Calculations on MgLuNi2P2 [P-3m1] with LDA yield an enthalpy of formation of -0.96 eV per atom. Calculations on tetragonal BeInAlSe₄ [#82] with PBEsol yield an arithmetic mean of the Voigt and Reuss shear moduli of 25.22 GPa, a VRH Young's modulus of 63.64 GPa, a single-crystal elastic constant C11 of 65.09 GPa, a single-crystal elastic constant C12 of 30.65 GPa, a single-crystal elastic constant C13 of 35.94 GPa and a single-crystal elastic constant C33 of 66.21 GPa. With r2SCAN, we obtain for rhombohedral Lu₂Y₂GaN₅ [#166] (remark: without LO-TO splitting) a highest Γ-point phonon frequency of 604 cm^-1. Calculations on γ′-gallium selenide with PET-OMat-S (machine-learned potential) (remark: doubtful: it includes the strain energy of another functional's geometry) yield an enthalpy of formation of -0.57 eV per atom. Measurements on GaSe (phase not stated) find a formation enthalpy of -38.5 kcal/mol (298 K). With HSE06+D3(BJ), we obtain for TiF2Cl2 [P2/c] (at 4.5 GPa) (remark: without LO-TO splitting) a highest Γ-point phonon frequency of 611 cm^-1. With r2SCAN+SOC, we obtain for trigonal vanadium ditelluride (VTe₂) [#164] (+2.4% shear strain between [1-100] and [0001]) (remark: doubtful: the cells may be in different spin or electronic states, so their differences needn't come from the stated change) a magnetization M of 0.44 μB/atom. With HSE06, we obtain for rhombohedral In₆GaAlAs₈ [#160] a calculated electronic band gap of 0.51 eV. With r2SCAN, we obtain for trigonal InAlWO₆ [#163] (+2% biaxial strain in the (0001) plane) a low-frequency dielectric constant of 24.7. With MACE-MPA-0+D3(BJ) (machine-learned potential), we obtain for monoclinic Cs₃Tl₂InO₆ [#12] a transverse wave speed c_T in a polycrystalline solid of 1.959 km/s and a Debye temperature from elastic constants of 249.2 K. With r2SCAN, we obtain for cubic BaFeO₃ (remark: without LO-TO splitting) a highest Γ-point phonon frequency of 448 cm^-1. With Stillinger-Weber (force field), we obtain for trigonal Zn₃S₂Te [#156] a volume per atom of 22.9 Å3/atom. With PBEsol, we obtain for trigonal HgMg₃Se₃Te [#156] a bulk modulus K of 44 GPa. Calculations on rhombohedral HfZrTiN₂ [#160] with PBEsol yield a lowest Γ-point phonon frequency excluding acoustic modes (imaginary reported as negative) of 107.1 cm^-1, a basal-plane resistivity due to electron-phonon scattering at room temperature of 64.33 μΩ cm, a c-axis electron-phonon resistivity at room temperature of 34.98 μΩ cm, a λ_e-ph of 0.411 and a conduction-electron mean free path at room temperature of 4.379 nm. With r2SCAN, we obtain for beta-bismuth tetratitanate (-1% biaxial strain in the (001) plane) a lowest Γ-point phonon frequency excluding acoustic modes (imaginary reported as negative) of -43.17 cm^-1. With PBEsol, we obtain for rhombohedral cadmium selenide (CdSe) [#160] (on the lattice of CdS) (remark: doubtful) a relative permittivity ε_r (electronic contribution, averaged over directions) of 7.569 and a polarization-averaged long-wavelength refractive index of 2.751. Experiment gives unstrained CdSe (P63mc) an electronic permittivity of 6.2 and a refractive index of 2.5 (single crystal, at 10000 nm). With r2SCAN, we obtain for cubic LaZn [#221] (on the lattice of LuZn) a mean nearest-neighbour (NN) spacing of 2.996 angstrom and an average of the 8 shortest interatomic distances from the La site of 2.996 angstrom. With HSE06+D3, we obtain for trigonal CaMgVI₆ [#149] (+1% biaxial strain in the (0001) plane) (remark: without LO-TO splitting) a highest Γ-point phonon frequency of 223 cm^-1. Calculations on tetragonal TiIrFeGe [#119] with PET-OMat-S (machine-learned potential) yield a volume per atom of 13.6 Å3/atom. With r2SCAN, we obtain for trigonal ordered Sn₀.₂₅Si₀.₂₅Ge₀.₅ [#156] (+4.5% uniaxial strain along [1-100]) a volume per atom of 25.6 Å3/atom. Calculations on Y4BiP2Se [P2/m] with r2SCAN yield a volume per atom of 25.2 Å3/atom. With PBEsol, we obtain for hexagonal La₂Ni₂SiP [#187] a DOS near E_F (about ±0.2 eV) of 0.618 states/eV per atom, an arithmetic mean of the Voigt and Reuss shear moduli of 41.71 GPa, a VRH Young's modulus of 111.0 GPa, a single-crystal elastic constant C11 of 168.8 GPa, a single-crystal elastic constant C12 of 101.1 GPa and a single-crystal elastic constant C13 of 73.10 GPa. With HSE06+BSE, we obtain for trigonal Li₂GaO₂F [#164] (on the lattice of Li2AlO2F) a binding energy of the lowest Q = 0 exciton of 0.822 eV and a n(589 nm) with excitonic effects of 1.792. With B3LYP, we obtain for hexagonal Ca₂NI [#194] (+3% biaxial strain in the (10-10) plane, other dimensions held) a calculated electronic band gap of 3.65 eV. Calculations on orthorhombic SrCaAu₂P₂ [#44] with MS-B86bl yield a calculated electronic band gap of 0.00 eV.